First-principles data

Formula, Symmetry, Theory, Result
Na2ZnGeTe4, I-4, HISS+SOC, calculated minimum vertical band gap 2.244 eV; harmonic average of the effective mass of holes over crystal directions 0.383 mₑ
bismuth tribromide, C2/m, r²SCAN, calculated minimum vertical band gap 3.060 eV